We ran r²SCAN on La11Pd4Ge6 (C2/m) and found that its mean La Bader volume is 26.0 Å³, its mean Pd Bader volume is 23.5 Å³ and its mean Ge Bader volume is 33.7 Å³.
We ran r²SCAN on Co3Zn22 (C2/m) and found that its mean Co Bader volume is 12.7 Å³ and its mean Zn Bader volume is 13.7 Å³.
When Sc3Ga4Al2 (C2/m) is calculated with r²SCAN, the mean Sc Bader volume is 12.1 Å³, the mean Ga Bader volume is 24.1 Å³ and the mean Al Bader volume is 13.2 Å³.
When FrSnSbTe3 (P21/m) is calculated with r2SCAN+rVV10, the mean Fr Bader volume is 44.4 Å³, the mean Sn Bader volume is 27.6 Å³, the mean Sb Bader volume is 24.7 Å³ and the mean Te Bader volume is 46.0 Å³.
When Rb3Y3SnS8 (R-3m) is calculated with r2SCAN+rVV10, the mean Rb Bader volume is 27.7 Å³, the mean Y Bader volume is 14.5 Å³, the mean Sn Bader volume is 15.1 Å³ and the mean S Bader volume is 33.0 Å³.
When Y2Cu3Zn (Cm) is calculated with r²SCAN, the mean Y Bader volume is 16.0 Å³, the mean Cu Bader volume is 19.1 Å³ and the mean Zn Bader volume is 19.1 Å³.
When Ce5AcN6 (C2/m) is calculated with r²SCAN, the mean Ce Bader volume is 18.4 Å³, the mean Ac Bader volume is 22.5 Å³ and the mean N Bader volume is 15.2 Å³.
When SrSO3 (Pnma) is calculated with r²SCAN, the mean Sr Bader volume is 16.6 Å³, the mean S Bader volume is 10.1 Å³ and the mean O Bader volume is 14.7 Å³.
When SrMg6Zn2 (P4/mmm) is calculated with r²SCAN, the mean Sr Bader volume is 21.4 Å³, the mean Mg Bader volume is 18.3 Å³ and the mean Zn Bader volume is 39.5 Å³.
When Zn3Al2 (R-3m) is calculated with r²SCAN, the mean Zn Bader volume is 16.3 Å³ and the mean Al Bader volume is 13.2 Å³.
When C19H16N2O4 (P1) is calculated with r2SCAN+rVV10, the mean C Bader volume is 9.8 Å³, the mean H Bader volume is 5.3 Å³, the mean O Bader volume is 16.7 Å³ and the mean N Bader volume is 15.5 Å³.
When MoPt14Zn (P4/mmm) is calculated with r²SCAN, the mean Mo Bader volume is 11.8 Å³, the mean Pt Bader volume is 15.8 Å³ and the mean Zn Bader volume is 9.6 Å³.
We ran r²SCAN on LuNi2Al3 (P6/mmm) and found that its mean Lu Bader volume is 14.9 Å³, its mean Ni Bader volume is 23.4 Å³ and its mean Al Bader volume is 9.9 Å³.
We ran r2SCAN+rVV10 on CsMnS2 (C2/m) and found that its mean Cs Bader volume is 37.9 Å³, its mean Mn Bader volume is 12.2 Å³ and its mean S Bader volume is 33.5 Å³.
We ran r²SCAN on Cs2CePd3F12 (R-3m) and found that its mean Cs Bader volume is 36.8 Å³, its mean Ce Bader volume is 15.5 Å³, its mean Pd Bader volume is 18.4 Å³ and its mean F Bader volume is 15.7 Å³.
We ran r²SCAN on SrPt3P (P4mm) and found that its mean Sr Bader volume is 16.1 Å³, its mean Pt Bader volume is 20.7 Å³ and its mean P Bader volume is 13.5 Å³.